First-principles data

tetragonal intermetallic AgCu4Zn5(110) surface [P4/mmm], 8.1 Å film | GGA-PBEsol (remark: doubtful) | density of electronic states g(E) within roughly 0.2 eV on either side of the Fermi level: 0.267 states/eV per atom
tetragonal yttrium manganese iridium silicide Y2MnIr4Si3 [P-4m2], point defect Zr_Y, 1 in 8 | HSE (remark: not the ground state; doubtful: the cells may differ in a second way, such as a distortion that only some of them made, so their differences needn't come from the stated change) | substitution energy E_sub: 0.41 eV
A15 Cr3Si, point defect Pd_Cr, 1 in 24 | GGA-PBEsol | density of electronic states g(E) within roughly 0.4 eV on either side of the Fermi level: 0.766 states/eV per atom
tetragonal intermetallic NiAg2Cu4 [I4mm] | HSE | density of electronic states g(E) within roughly 0.4 eV on either side of the Fermi level: 0.249 states/eV per atom
tetragonal intermetallic Y2AuAg3(110) surface [P4mm], 5.2 Å film | SOGGA (remark: doubtful: it includes the strain energy of another functional's geometry) | surface energy σ: 1.11 J/m²
trigonal intermetallic MgLaCu2Ga2 [P-3m1] | GGA-PBEsol | lowest ω_opt(Γ) (< 0 if imaginary): 82.49 cm^-1
SrRuGe3 [P63/mmc], neutral Ge interstitial, 30-atom cell, from the pure elements | HSE (remark: doubtful: it includes the strain energy of another functional's geometry) | defect formation energy: 3.23 eV
rhombohedral hafnium niobium titanium carbide HfNbTi3C5 [R3m] | HSE | density of electronic states g(E) within roughly 0.4 eV on either side of the Fermi level: 0.165 states/eV per atom
cubic intermetallic YMnCo4 [F-43m], neutral point defect Co_Y, 24-atom cell | GGA-PBEsol (remark: doubtful) | total magnetic moment per cell: 39.53 μ_B
AgP2VS6, freestanding sheet | TASK (remark: not the ground state) | electron affinity (EA): 5.66 eV
Sr2ZnTeO6 [C2/m], Ag substituting for Zn, 1 in 4 | LMBJ | total magnetic moment per cell: 1 μ_B | maximum spin magnetic moment on a single atom: 0.563 μ_B
orthorhombic intermetallic ScPtZn [Cmcm], neutral point defect B_i, 36-atom cell | r²SCAN | largest displacement of a host atom: 0.232 Å
ScPdAu4 [C2/m], (010) surface, 12.9 Å film | GGA-PBEsol | work function φ: 4.92 eV
orthorhombic ZrSnS3Se [Pmn21], freestanding sheet, 2 layers | HISS+SOC | computed band-gap energy: 1.09 eV
rhombohedral SnSb2Te4 [R-3m], point defect Hf_Sb, 1 in 8 | LDA (remark: doubtful: it includes the strain energy of another functional's geometry) | substitution energy E_sub: -1.11 eV
triclinic Ti2Sn2SSe7 [P1], neutral point defect v_Se (site 2 of 5), 36-atom cell | LDA | density of electronic states g(E) within roughly 0.4 eV on either side of the Fermi level: 0.287 states/eV per atom